Simulation summary

When C<sub>4</sub>H<sub>6</sub>CoO<sub>6</sub> [P2<sub>1</sub>/c] is calculated with r²SCAN+U+rVV10, the mean Bader charge (Co) is 1.47 e, the mean Bader charge (H) is 0.28 e, the mean Bader charge (C) is 1.08 e and the mean Bader charge (O) is -1.25 e.
We ran r²SCAN on RhNiZrHf [F-43m] and found that its mean Bader charge (Hf) is 1.49 e, its mean Bader charge (Zr) is 1.51 e, its mean Bader charge (Ni) is -1.13 e and its mean Bader charge (Rh) is -1.87 e.